{"compound": "AlB8", "space_group": "P-1", "method": "r2SCAN", "formation energy from the elements [eV/atom]": -0.03}
{"compound": "YAu₃P₂", "space_group": "P2₁/m, No. 11", "method": "r2SCAN+rVV10", "formation energy from the elements [eV/atom]": -0.54}
{"compound": "ZrPdB", "space_group": "Pnma", "method": "r2SCAN", "formation energy from the elements [eV/atom]": -0.61}
{"compound": "millerite (NiS)", "space_group": "R3m, No. 160", "method": "r2SCAN", "formation energy from the elements [eV/atom]": -0.45, "experiment": "formation enthalpy = -82 kJ/mol, or -0.425 eV/atom (millerite, 298.15 K)"}
{"compound": "La₂FeRhTe₆", "space_group": "P3̄m1, No. 164", "method": "r2SCAN+rVV10", "formation energy from the elements [eV/atom]": -0.82}
{"compound": "MgMoCo", "space_group": "Pc, No. 7", "method": "r2SCAN", "formation energy from the elements [eV/atom]": 0.06}
{"compound": "shcherbinaite (V₂O₅)", "method": "r2SCAN+U+rVV10", "formation energy from the elements [eV/atom]": -2.26, "experiment": "formation enthalpy = -2.31 eV/atom (298 K)"}
{"compound": "Y6O8(O2)", "space_group": "P-3m1", "method": "r2SCAN", "formation energy from the elements [eV/atom]": -3.55}
{"compound": "Y₃AlSb₄", "space_group": "P2/m, No. 10", "method": "r2SCAN+rVV10", "formation energy from the elements [eV/atom]": -1.02}
{"compound": "BeZnSb₂", "space_group": "P4₂/mmc, No. 131", "method": "r2SCAN+rVV10", "formation energy from the elements [eV/atom]": 0.27}
{"compound": "AuScO", "space_group": "P1̄, No. 2", "method": "r2SCAN", "formation energy from the elements [eV/atom]": -2.34}
{"compound": "ZnNbF₆", "space_group": "P2₁/c, No. 14", "method": "r2SCAN+rVV10", "formation energy from the elements [eV/atom]": -3.03}
{"compound": "YScHfO₅", "space_group": "I4/mmm, No. 139", "method": "r2SCAN", "formation energy from the elements [eV/atom]": -3.77}
{"compound": "MnNi₂Al₃", "space_group": "P3̄m1, No. 164", "method": "r2SCAN", "formation energy from the elements [eV/atom]": -0.50}
{"compound": "Ag₄MoO₄", "space_group": "P2₁/c, No. 14", "system": "spin-paired calculation", "method": "r2SCAN", "formation energy from the elements [eV/atom]": -0.99}
{"compound": "BaZn4O5", "space_group": "Pmn21", "method": "r2SCAN", "formation energy from the elements [eV/atom]": -1.86}
{"compound": "CaNiAl₂", "space_group": "Cmcm, No. 63", "method": "r2SCAN", "formation energy from the elements [eV/atom]": -0.50}
{"compound": "SrCa₂Fe₂O₅Cl₂", "space_group": "I4/mmm, No. 139", "method": "r2SCAN", "formation energy from the elements [eV/atom]": -2.53}
{"compound": "Tb2Zn3Ge5", "space_group": "Pm", "method": "r2SCAN", "formation energy from the elements [eV/atom]": -0.42}
{"compound": "Na₄SnO₄", "space_group": "P4̄2₁c, No. 114", "method": "r2SCAN", "formation energy from the elements [eV/atom]": -1.68}
{"compound": "MnInAl₂", "space_group": "Cmcm, No. 63", "method": "r2SCAN", "formation energy from the elements [eV/atom]": -0.16}
{"compound": "Li₈SiSe₆", "space_group": "I4̄, No. 82", "method": "HSEsol", "formation energy from the elements [eV/atom]": -1.22}
{"compound": "Sc₂Ti₂O₇", "space_group": "C2/m, No. 12", "method": "r2SCAN", "formation energy from the elements [eV/atom]": -3.56}
{"compound": "DyNiPtO₄", "space_group": "P1, No. 1", "method": "r2SCAN+U", "formation energy from the elements [eV/atom]": -1.97}
{"compound": "ZnGeAsP", "space_group": "I212121", "method": "r2SCAN+rVV10", "formation energy from the elements [eV/atom]": -0.24}
{"compound": "Bi2IrTe5", "space_group": "R-3m", "method": "r2SCAN+rVV10", "formation energy from the elements [eV/atom]": -0.23}
{"compound": "YPtGe", "space_group": "Pmmn, No. 59", "method": "r2SCAN", "formation energy from the elements [eV/atom]": -1.24}
{"compound": "ZrTi5Sb2", "space_group": "P-4m2", "method": "PBEsol", "formation energy from the elements [eV/atom]": -0.42}
{"compound": "SnNbF₆", "space_group": "P1̄, No. 2", "method": "r2SCAN+rVV10", "formation energy from the elements [eV/atom]": -2.89}
{"compound": "Y₂C₃Sb", "space_group": "C2/m, No. 12", "method": "r2SCAN+rVV10", "formation energy from the elements [eV/atom]": -0.57}
{"compound": "ScWAs₃", "space_group": "Pmn2₁, No. 31", "method": "r2SCAN+rVV10", "formation energy from the elements [eV/atom]": -0.57}
{"compound": "Y₅N₄", "space_group": "I4/m, No. 87", "method": "r2SCAN", "formation energy from the elements [eV/atom]": -1.71}